First-principles data

We ran WC on neutral Nb_i in YNb2Ru3 in P4/mmm (24-atom simulation cell) and found that its DOS near E_F (about ±0.4 eV) is 0.820 states/eV per atom.

When Ca4MgTeS4 in Immm is calculated with optB88-vdW (remark: doubtful: the cell and its end members may not have kept one structure), the mixing energy relative to Ca4MgS5 and Ca4MgTe5 in the Immm structure is 45.43 meV atom⁻¹.

When ordered Mg0.4Cd0.6Se0.3S0.1Te0.6 in C2 is calculated with PBEsol, the hole effective mass m_h* harmonically averaged over directions is 0.298 mₑ and the mixing energy relative to Mg2Cd3Se2Te3 and Mg2Cd3S2Te3 in the I-4m2 structure is 0.407 meV atom⁻¹.

When Cu_Ni in Li2NiO6I in R3 (1 of 4 replaced) is calculated with r²SCAN+rVV10, the DOS near E_F (about ±0.4 eV) is 0.190 states/eV per atom, the electron spin polarization in an energy window around E_F is 55.60 %, the total magnetic moment per cell is 5 μ_B and the largest local spin magnetic moment μ_spin is 1.001 μ_B.

We ran HISS on Sn3Se4 in C2/m and found that its computed band gap E_g is 0.00 eV.

When ordered Ga0.8Al0.2P0.6Sb0.4 in Cm is calculated with HSEsol+SOC, the electron effective mass is 0.24 mₑ.

We ran PBEsol on La2AgGa10 in C2/m (remark: doubtful: it relaxed to a cell whose proportions differ from the given one's by over 8%) and found that its ΔE_f is -0.44 eV atom⁻¹.

When Pd4Ni5 in I4/mmm is calculated with MEAM (force field) (remark: without LO-TO splitting), the highest optical phonon frequency at Γ is 238 cm⁻¹.

We ran HSEsol on the (100) surface of CsLiMgS2 in I-4m2 (slab thickness = 6.2 Å) (remark: doubtful: it includes the strain energy of another functional's geometry) and found that its E_surf is 0.67 J m⁻².

When the (0001) surface of Cs2ThI6 in P-3m1 (6.8 Å film) is calculated with PBEsol, the CBM depth below vacuum is 2.67 eV.

When ScAgSe2 in P-421m is calculated with AM05, the computed width of the largest electronic gap close to E_F is 0.520 eV and the computed highest occupied to lowest unoccupied eigenvalue gap is 0.520 eV.

When Au_Ag (site 4 of 5) in Ag5Al7 in Pm (1 of 10 replaced) is calculated with r²SCAN+SOC, the DOS near E_F (about ±0.4 eV) is 0.301 states/eV per atom.

When Ga_Cd in CdF2 (cadmium difluoride) in P42/mnm (1 of 8 replaced) is calculated with MACE-MPA-0+D3(BJ) (machine-learned potential), the energy of substitution is -1.11 eV.

When the (10-10) surface of Hf3Ir3GaGe2 in P-62m (slab thickness = 11.3 Å) is calculated with HSE06 (remark: doubtful: it includes the strain energy of another functional's geometry), the E_surf is 2.74 J m⁻².

When the (11-20) surface of InAu2Sb in P-6m2 (slab thickness = 4.3 Å) is calculated with MS-B86bl (remark: doubtful), the DOS near E_F (about ±0.2 eV) is 0.592 states/eV per atom.

When the (100) surface of LuAg4 in I4/m (9.9 Å film) is calculated with r²SCAN, the mean nearest-neighbour (NN) spacing is 2.861 Å, the slab thickness d between the centres of the outermost atoms is 9.021 Å and the minimum nearest-neighbour distance is 2.777 Å.